formula; symmetry; case; functional; remark; result
Al(acac)3 adsorbed on bare Cu(111); -; coverage 0.67 per nm², intact; rev-vdW-DF2; the same calculation in r2SCAN+rVV10 missed its lab check; adsorption energy (negative if bound) -0.69 eV
reaction Mo((CH3)3CN)2(N(CH3)2)2* → Mo((CH3)3CN)2(N(CH3)2)* + N(CH3)2* on Mo/N-terminated β-Mo2N(001); -; -; rev-vdW-DF2; the program warned about an electronic state; "transition-state Mo–N bond length for the bond being broken 3.65 angstrom; rigid-slab imaginary frequency at the first-order saddle point, given as a positive number 129 cm⁻¹; q_ads(TS), net Bader charge -1.52 e; ZPVE correction to the forward barrier height -0.08 eV"
bare InP(110); -; reaction Hf(NMe2)4 → Hf(NMe2)3* + NMe2* (dissociative adsorption), 1.47 nm² cell; ωB97M-V//r2SCAN+rVV10; "r2SCAN+rVV10 missed its lab check on barriers; a lower path may exist; the saddle may be that of another motion"; "ΔE‡ (from the adsorbed state) 1.09 eV; transition state energy with respect to the isolated reactants -1.19 eV; activation energy of the reverse reaction 0.03 eV; energetic span δE, max(E_j − E_i) with state j after state i 1.09 eV"
extra H atom at an interstitial site near the amorphous HfO2/amorphous InGaZnO4 interface; -; 6.8 Å into the amorphous InGaZnO4 from interface 1, bonded to 1 O at charge +1, bonded to 1 O at charge -1, Fermi level at the VBM of amorphous InGaZnO4, against H2 molecules; hybrid DFT (HSE06); "one site in one model; not checked against measurements"; formation energy (q = +1) -3.30 eV
a 4-atom Mo cluster on Ru(0001); -; unreacted with the surface; RPBE; the same calculation in r2SCAN+rVV10 missed its lab check; energy of the heaped or upright form less the flat-lying form 0.83 eV
carborundum; P6_3mc, #186; one As atom replacing one Si atom at the (5,3)-type triple Shockley SF on (0001), 4H polytype, Zhdanov numbers counted towards the Si face, charge +1, relative to its cubic site in the bulk on the polar fault's lower-energy side; PBEsol on rescaled r2SCAN geometries (VASP); "not checked against measurements; uncertain by about 0.01 eV from the potential step across the fault"; "E_site (cubic stacking, 0.9 Å from the fault midplane toward the anion face) 0.152 eV; segregation energy in a hexagonally stacked layer 1.6 Å from the fault centre towards the cation face 0.193 eV; E_site (cubic stacking, 3.5 Å from the fault midplane toward the anion face) 0.085 eV"
gaseous FCO; -; name: fluoroformyl radical; ωB97M-V//ωB97X-D3(BJ); -; adiabatic ionization potential 9.31 eV
wurtzite GaN with La on 16.7% of the cation sites; -; (0001) film at +1% biaxial strain, one quasi-random Ga40La8N48 cell, lowest unconstrained path found for polarization reversal in 48 formula units; DFT (PBEsol); not checked against measurements; ferroelectric switching barrier 61.9 meV per formula unit
non-crystalline InGaZnO4; -; "In atom (with a share of the trapped electrons; neighbours O at 2.13, 2.15, 2.17 and 2.22 Å; nearest metal Ga at 2.74 Å; 5.53 Å from the defect) at interstitial H (charge -1; as a hydroxyl; nearest metals Ga at 2.5 Å, Ga at 2.7 Å, In at 2.7 Å, Zn at 2.7 Å and Ga at 2.8 Å)"; HSE06 ΔSCF on r2SCAN geometries; "not checked against measurements; a learned potential made the glass; it may ionize in a larger cell; metals trap two of the electrons, and in HSE06 such forms are almost never as stable as charge +1; includes a lasting rearrangement of the glass; without the cell's charged background, about 0.2 eV higher per unit of positive charge"; In 3d core-level binding energy shift relative to the In average in the defect-free film -0.59 eV
(110) surface of molybdenum with a 2×1 superstructure of oxygen in threefold hollows at half-monolayer coverage; -; "Si atom (in C3H9Si; bonded to 3 C, and to O of the surface) of the adsorbed product of the step SiMe3(NMe2) → SiMe3* + NMe2*, coverage 0.89 per nm²"; r2SCAN on r2SCAN+rVV10 geometries; the product may have lower forms; "atoms-in-molecules (AIM) charge on Si in the ground state 2.88 e; q_Bader(Si) with the core hole (hole charge included) 2.20 e; change in adsorbate Bader electron population from the ground state to the core-hole state (overestimates electron transfer) 0.47"
Ti(CH3CH(CH2)CH3)Br3* + H* → TiBr3* + CH3CH(CH3)CH3* on the Al-terminated Al3Ti(110) surface; -; -; optB88-vdW//rev-vdW-DF2; "this method puts whole depositions too far uphill; the program warned about an electronic state"; reaction energy for separately adsorbed reactants and products -0.45 eV
gaseous PH2(vinyl); -; name: vinylphosphine; CCSD(T)//ωB97X-D3(BJ); not checked against measurements; "vertical ionization energy 9.82 eV; adiabatic ionization potential 8.76 eV"
amorphous Si2N2O with 1.7 × 10¹⁴ NH2/cm², 3.4 × 10¹⁴ OH/cm² and 3.4 × 10¹⁴ NH/cm²; -; "etch step (*NH)(*O)SiF2 + HF(g) + HF(g) → (*O)SiF3···*NH2 + HF(g) (HF adding across the Si-N back bond, with a second HF as the proton's relay; once the site has reacted with 1 HF), at the Si that starts bonded to F at 1.58, F at 1.60, O at 1.62 and N at 1.68 Å, 1.18 nm² cell"; r2SCAN+rVV10; "this method missed its lab check on barriers; a higher saddle may lie on the way; its edge-sharing tetrahedra may be unusually reactive; one patch of a glass that a learned potential made; one site of one small amorphous model; the surface is metastable, as it has a lower form"; "barrier height ΔE‡ above the adsorbed pre-reaction complex 0.87 eV; barrier height relative to the separated reactants -0.46 eV; backward barrier from the surface-bound products 0.61 eV; max(E_later − E_earlier) over all pairs of states on the reaction pathway, desorption included 0.92 eV"
*CH3NHC → *CH2NHC + *H over Ir(111); -; -; r2SCAN+rVV10//rev-vdW-DF2; not checked against measurements; reaction energy for separately adsorbed reactants and products 0.20 eV
the aqueous equilibrium [Sr(H2O)9]²⁺ + H2PO4⁻ ⇌ [Sr(H2PO4)(H2O)7]⁺ + 2 H2O; -; ligand, in any protonation state: phosphate; LC-ωPBE-D3(BJ)/SMD//B3LYP-D4 with no outer waters; "the same calculation in ωB97M-V/SMD missed its lab check; the method's mean absolute error on like measurements is 8.8 log units"; log₁₀ K_bind (25 °C) 3.8
dried amorphous SiO2, with strained, exposed Si and 1.4 free OH per nm²; -; reaction O-H* + SiMe3(NMe2) → O-SiMe3* + HNMe2 (first ligand exchange), 1.45 nm² cell; rev-vdW-DF2//r2SCAN+rVV10; "not checked against measurements; one patch of a glass that a learned potential made"; "energy of reaction between isolated reactants and isolated products -0.96 eV; E_rxn with the gaseous product still adsorbed, relative to the separated reactants -1.37 eV; product desorption energy 0.41 eV"